HSE gives KPb2InBr6 in R3 a computed energy gap of 3.3 eV.